Q: What does r2SCAN give for rhombohedral GaCo<sub>3</sub>Mg<sub>2</sub> in R-3m?
A: The average volume per atom is 13.9 Å³/atom.

Q: What does optB88-vdW give for orthorhombic ordered SnS<sub>0.75</sub>Te<sub>0.25</sub> in Amm2 ((100)-plane biaxial strain: -0.8%)?
A: The average volume per atom is 27.0 Å³/atom.